Simulation summary

1. WC-type ZrSe in P-6m2, (10-11) surface, ending in Se over Zr: r²SCAN work function 3.6 eV
2. lanthanum silicide La₅Si₄ in P4₁2₁2, #92, (001)-oriented surface, outermost layer half a layer of La, subsurface Si: r²SCAN work function 2.8 eV
3. CoGa₄ intermetallic in Im3̄m, #229, (310)-oriented surface, outermost layer half a layer of CoGa₂, subsurface 2 Ga: r²SCAN work function 4.2 eV
4. Pt2AuZn4 in Cmmm, (110) surface, ending in Zn over Pt: r²SCAN work function 4.7 eV
5. Zr₆Rh₇Al₁₆ intermetallic in Fm3̄m, #225, (110)-oriented surface, outermost layer 2 Al, subsurface 2 Zr: r²SCAN work function 4.2 eV
6. ScPdPtGa intermetallic in F4̄3m, #216, (100)-oriented surface, outermost layer ScGa, subsurface PdPt: r²SCAN work function 3.4 eV
7. Ge₅Se₆ in C2/m, #12, (101̄)-oriented surface, outermost layer Ge₅Se₆, subsurface Ge₅Se₆: r²SCAN work function 5.0 eV
8. SrLa3Te4 in Cmmm, (201) surface, ending in SrLa3Te4 over SrLa3Te4: r2SCAN+rVV10 work function 2.8 eV
9. Cr3Al in Pm-3n, (110) surface, ending in 2 Cr over Cr: r²SCAN work function 3.9 eV
10. hafnium titanium nitride HfTi₃N₄ in Pm3̄m, #221, (210)-oriented surface, outermost layer TiN (out of HfTiN₂), subsurface Ti₂N₂: r²SCAN work function 2.9 eV
11. strontium platinum germanide Sr₂PtGe in P2₁/m, #11, (103)-oriented surface, outermost layer Sr₂PtGe, subsurface Sr₂PtGe: r²SCAN work function 3.0 eV
12. Fe2CrSi in Fm-3m, (100) surface, ending in 2 Fe over CrSi: r²SCAN work function 4.4 eV